First-principles data

BiAsSe₃ (space group P2₁/c, no. 14) | HSE06 | theoretical band gap: 1.13 eV